Calculated properties

formula  space group  method  result
triclinic BiFe2O9Si2  No. 1  r2SCAN+U+rVV10  effective electron mass along a direction 10° from [010] 4.9 m₀; conduction-band effective mass 10° off the bc-plane normal 7.7 m₀; electron effective mass m_e* at 8° from the (001) normal 48 m₀
rhombohedral B4Ga3LaO12  No. 155  r2SCAN meta-GGA  effective mass of conduction electrons within the a–b plane 1.6 m₀; m_e*[001] 2.9 m₀